* Sc₃O (R-3c, #167): TM density of states within about 0.4 eV of the Fermi energy 1.096 states/eV per atom
* Fe₃PtNi₄ (R-3m, #166), neutral Pt_{Fe}, periodic cell with 32 atoms: r²SCAN+rVV10 (remark: doubtful) total magnetic moment per cell 46.74 μB
* SrIrZnO₅ (C2/c, #15): vdW-DF-cx density of states within about 0.4 eV of the Fermi energy 0.620 states/eV per atom, spin polarization near the Fermi level -4.42 %, highest spin magnetic moment among all atomic sites 0.711 μB
* caesium uranate (Cmmm, #65), neutral V_{O} (4-fold site), periodic cell with 28 atoms: HSE calculated maximum bandgap in the neighbourhood of the Fermi energy 1.345 eV, calculated gap between the highest occupied and lowest unoccupied levels 0.165 eV, total magnetic moment per cell 2 μB, highest spin magnetic moment among all atomic sites 0.529 μB
* BeZnS2 (I-42d), (110) surface, 7.2 Å film: r²SCAN ionization energy 6.6 eV
* Au4Cu5Zn (C2/m), (010) surface, 7.7 Å film: BLYP work function Φ 4.3 eV
* NiCu₃(11-20) (R-3m, #166), film 3.7 angstroms in thickness: r²SCAN work function Φ 4.4 eV
* Hf₂TaGe₂(100) (P4/mbm, #127), film 10.3 angstroms in thickness: GAM work function Φ 3.9 eV
* Ca7Sn2GeN2 (Cmmm), neutral Ca vacancy (site 2 of 4), 24-atom cell: r²SCAN average outward relaxation of the first-neighbor shell around the defect 0.217 Å, maximum displacement of a host atom from its unrelaxed position 0.263 Å
* AuSnSbTe₃(010) (P2₁/m, #11), film 4.3 angstroms in thickness: HISS ionization energy 5.3 eV
* Sc₂CdSnO₆ (R3, #146), neutral V_{Cd}, periodic cell with 40 atoms: HISS calculated maximum bandgap in the neighbourhood of the Fermi energy 3.577 eV, calculated gap between the highest occupied and lowest unoccupied levels 0.132 eV, total magnetic moment per cell 2 μB, highest spin magnetic moment among all atomic sites 0.525 μB
* famatinite-type Cu₃SbSe₄, Na_{Sb}, on 1 of 4 sublattice sites: r²SCAN density of states within about 0.4 eV of the Fermi energy 0.516 states/eV per atom
* zinc-blende InAs (F-43m), Zr substituting for In, 1 in 27: r²SCAN+D3(BJ)-ATM (remark: doubtful) substitutional energy 0.1 eV
* HfPd₂Ag(110) (P4/mmm, #123), film 4.8 angstroms in thickness: r²SCAN+SOC density of states within about 0.2 eV of the Fermi energy 0.423 states/eV per atom
* β-gallium monoselenide, Ni_{Ga}, on 1 of 16 sublattice sites: r²SCAN+D3(BJ) cell length a 3.768 Å, lattice parameter c 15.81 Å, average distance from the impurity site to the 4 nearest atoms 2.318 Å, change in cell volume per atom -1.175 %
* NaLa₂RuO₆ (P2₁/c, #14), Ba_{La}, on 1 of 8 sublattice sites: HISS (remark: not the ground state) total magnetic moment per cell 11 μB, highest spin magnetic moment among all atomic sites 1.945 μB
* Pd₁₄ZnAl (P4/mmm, #123), Pt_{Pd} (site 1 of 5), on 1 of 28 sublattice sites: GGA-PBEsol substitutional energy 0.0 eV
* FeAs4 (C2/m), (001) surface, 4.6 Å film: PBEsol+SOC γ_surf 1.0 J/m^2
* Ti₃CrN₄ (R-3m, #166): r²SCAN density of states within about 0.4 eV of the Fermi energy 0.355 states/eV per atom, spin polarization near the Fermi level -14.12 %, highest spin magnetic moment among all atomic sites 2.378 μB
* SrPb₂Te₃ (P-3m1, #164): SevenNet-l3i5 (machine-learned potential) formation energy -0.9 eV atom⁻¹
* AgCrTiS4 (P2/m), neutral Ti vacancy, 28-atom cell, from the pure elements: r²SCAN defect formation energy 6.4 eV
* ScNbRuRh(110) (F-43m, #216), film 11.2 angstroms in thickness: r²SCAN calculated Eg 0.0 eV
* Ca₂In₂Bi₃, (001) surface slab, thickness ≈ 10 Å, indexed as {0001} in the underlying hexagonal cell, Ga substituted for the outermost In: GGA-PBEsol density of states within about 0.2 eV of the Fermi energy 0.511 states/eV per atom
* quaternary Heusler MnRhCoSn: DFT-LDA (remark: doubtful: it includes the strain energy of another functional's geometry) formation energy -0.1 eV atom⁻¹